Ga2La5 in #15, (001) facet, 13.0 Å film by PET-OMAD-S (machine-learned potential) → surface energy γ 0.84 J m⁻²
Ga10PdSr2 in #139, (101) facet, 4.3 Å film by HSE06 hybrid DFT (remark: doubtful: it includes the strain energy of another functional's geometry) → surface energy γ 0.85 J m⁻²
InZnCsP2 in #12, (010) facet, 8.3 Å film by PET-OMat-S (machine-learned potential) → surface energy γ 0.39 J m⁻²
Pd2AuIn2 in P4/mbm, (100) surface, 11.1 Å film by r2SCAN meta-GGA → surface energy γ 1.22 J m⁻²